We ran vdW-DF3-opt2 on bismuth at the tin position (Bi_Sn) (next to 4 In, 6 Mg and 2 Sn) in Mg3In2Sn3 (P-1) (1 in 12) and found that its mean density of states in a window of roughly ±0.4 eV centred on E_F is 0.428 states/eV per atom. When a neutral scandium self-interstitial (Sc_i) in Sc2NiIn (P4/mmm) (32-atom cell) is calculated with SOGGA11, the mean density of states in a window of roughly ±0.4 eV centred on E_F is 0.679 states/eV per atom.